Computed values

According to r2SCAN+rVV10, P63/mmc WSe2(0001) on Fm-3m MgO(100) has a W_sep of 0.420 J/m^2, a minimum interfacial distance of 3.09 Å and an interfacial dipole of -0.0904 eV. According to r2SCAN+rVV10, F-43m InSb(110) on P42/mnm NiF2(110) has a W_sep of 0.885 J/m^2, a minimum interfacial distance of 2.28 Å and an interfacial dipole of -1.25 eV. According to r2SCAN+rVV10, B1 ThSe(100) on top of body-centered tetragonal Pa(112) has a W_sep of 1.73 J/m^2, a minimum interfacial distance of 2.80 Å and a contact potential difference Φ(ThSe) − Φ(Pa) of -0.745 eV. According to r2SCAN+rVV10, orthorhombic SrBi2Ta2O9(110) on top of tetragonal ZnGeAs2(101), coincidence cell 3 has a W_sep of 1.02 J/m^2, a minimum interfacial distance of 1.86 Å and an interfacial dipole of -1.11 eV. According to r2SCAN+rVV10, orthorhombic BaSiN2(010) on top of orthorhombic Au2O3(010) has a W_sep of 1.60 J/m^2, a minimum interfacial distance of 2.60 Å and an interfacial dipole of -5.02 eV. At the r2SCAN+rVV10 level, rhombohedral Sb2Te3(0001) on top of trigonal Mg4Ta2O9(0001) shows a W_sep of 0.368 J/m^2, a minimum interfacial distance of 3.05 Å and an interfacial dipole of -0.0901 eV. At the r2SCAN+rVV10 level, Fm-3m YH2(111) on P4/nmm SnO(001) (remark: this method failed a lab check: work of separation) shows a W_sep of 0.515 J/m^2. According to r2SCAN+rVV10, cubic Ge(110) on top of tetragonal CuAlSe2(110) has a W_sep of 1.52 J/m^2, a minimum interfacial distance of 2.30 Å and an interfacial dipole of 0.0811 eV. According to r2SCAN+rVV10, Co2Si-type Ni2Ge(001) on top of t-ZrO2(100) (remark: this method failed a lab check: work of separation) has a W_sep of 1.59 J/m^2. According to r2SCAN+rVV10, face-centered cubic Al(100) on top of hexagonal MoP(10-10), coincidence cell 3 has a W_sep of 2.25 J/m^2, a minimum interfacial distance of 2.32 Å and a contact potential difference Φ(Al) − Φ(MoP) of -0.955 eV. According to r2SCAN+rVV10, tetragonal TiAl3(112) on top of rhombohedral Sb2Te2Se(0001) (remark: this method failed a lab check: work of separation) has a W_sep of 0.755 J/m^2. At the r2SCAN+rVV10 level, I-42d AgInS2(101) on I-42d CuInSe2(101) shows a W_sep of 1.23 J/m^2, a minimum interfacial distance of 2.28 Å and an interfacial dipole of 0.237 eV.